Computed values

Q: What does vdW-DF-cx give for O(N) in trigermanium tetranitride (I-43d, #220) (6.25% O doping)?
A: The calculated maximum gap around the Fermi energy is 1.384 eV and the calculated energy of the lowest unoccupied state relative to the highest occupied state is 0.000 eV.

Task: estimate the LDA result for Cd2ZnTe3 (11-20) (P3m1, #156) (film 9.2 angstroms in thickness).
Answer: calculated energy band gap 1.4 eV

Task: estimate the PBEsol result for TlSe-type InTlTe2 (remark: doubtful: the cell's symmetry or starting geometry may have kept it from a lower structure).
Answer: electronic density of states near the Fermi level (within about 0.2 eV) 0.343 states/eV per atom

Task: estimate the RPBE result for ordered Sn0.375Si0.125Ge0.5 (P-43m, #215).
Answer: electronic density of states near the Fermi level (within about 0.4 eV) 0.046 states/eV per atom

Q: What does PBE give for Sb(Pb) (site 1 of 3) in Pb3GeSi3C5 (P3m1, #156) (1-in-9 replacement)?
A: The length of lattice vector a is 3.549 Å, the unit cell dimension c is 17.82 Å, the mean distance between the dopant and its 4 nearest neighbours is 2.135 Å and the relative change in mean atomic volume is -0.826 %.

Task: estimate the rVV10 result for Se(Pb)^0 in PbCdSSe (R3m, #160) (28-site supercell, all Δμ = 0 relative to the elemental phases).
Answer: formation energy 1.6 eV

When KCl (Fm-3m) is measured, the mean surface energy is 0.11 J/m² (298 K).
Q: What does PBEsol give for B2 muriate of potash (110) (Pm-3m, #221) (film 10.9 angstroms in thickness) (remark: doubtful: it includes the strain energy of another functional's geometry)?
A: The surface energy γ is 0.2 J/m².

Q: What does PET-OMat-S (machine-learned potential) give for Ga(Ge) in Sc2Ge2Te5 (P-3m1, #164) (1-in-8 replacement) (remark: doubtful: it includes the strain energy of another functional's geometry)?
A: The substitution energy E_sub is -0.8 eV.